First-principles data

## Ca3PdZn8 in C2/m, monoclinic, Na-for-Ca substitution (16-fold site), 1 out of 9
r2SCAN+SOC results
remark: doubtful: it includes the strain energy of another functional's geometry
substitution energy: 0.75 eV

## RuIr3Si2 in Pmc2_1, orthorhombic, Au-for-Ir substitution (next to 6 Ir, 2 Ru and 5 Si), 1 out of 12
PET-OMat-S (machine-learned potential) results
substitution energy: 1.27 eV

## Nb2MoCN2 in P3m1, trigonal, Sb-for-Nb substitution (next to 3 C and 3 N), 1 out of 8
AM05 results
remark: doubtful: it includes the strain energy of another functional's geometry
substitution energy: 4.74 eV

## Mn5Al8 in R3m, rhombohedral, Ti-for-Mn substitution (next to 8 Al and 4 Mn), 1 out of 10
GGA-PBEsol results
substitution energy: 0.02 eV

## Hf4CN in I41md, B substituting for N, 1 in 6
GGA-PBEsol results
substitution energy: 3.23 eV

## NbNiTe5 in P2_1/m, monoclinic, Zn-for-Ni substitution, 1 out of 4
GGA-PBEsol results
remark: doubtful: it includes the strain energy of another functional's geometry
substitution energy: 0.36 eV

## cinnabar-type mercury selenide, Mo-for-Hg substitution, 1 out of 12
optB88-vdW results
remark: doubtful: it includes the strain energy of another functional's geometry
substitution energy: 1.21 eV

## Ta2V3Mo in R-3m, rhombohedral, Zr-for-vanadium substitution, 1 out of 12
r2SCAN+rVV10 results
substitution energy: 1.72 eV